Calculated properties

| Formula | Case | Functional | Remark | Result |
|---|---|---|---|---|
| amorphous Ru₅₀Zr₅₀ with one Zr atom replaced by Y | sample mean, one value per site | DFT-r2SCAN | not checked against measurements; a learned potential made the glass; only 1 site gave a value; sites were chosen for an easy hop of the host's atom | impurity–vacancy binding energy with a neighboring V_Zr (positive values mean attraction) 0.35 eV |
| amorphous Ni₅₀Zr₅₀ with one Zr atom replaced by Sb | sample mean, one value per site | DFT-r2SCAN | not checked against measurements; a learned potential made the glass; only 2 sites gave a value; sites were chosen for an easy hop of the host's atom | impurity–vacancy binding energy with a neighboring V_Zr (positive values mean attraction) 0.02 eV; Em into a neighbouring V_Zr 0.30 eV |